According to DFT-r2SCAN, an O atom (bonded to 1 In and 3 Ga; to 1 In and 2 Ga without the defect; 3.73 Å from the defect) at interstitial H (charge +1; as a hydroxyl; nearest metals Zn at 2.5 Å, In at 2.6 Å, Ga at 3.0 Å, In at 3.0 Å and In at 3.2 Å) in InGaZnO₄ with an amorphous structure (remark: not checked against measurements; a learned potential made the glass; includes a lasting rearrangement of the glass; without the cell's charged background, about 0.2 eV higher per unit of positive charge; with the core hole its sign may differ) has an initial-state O 1s core-level shift (CLS) from the mean O binding energy in the defect-free film of -0.09 eV and an O 1s binding energy shift without final-state effects, relative to the same atom in the absence of the defect of 0.07 eV.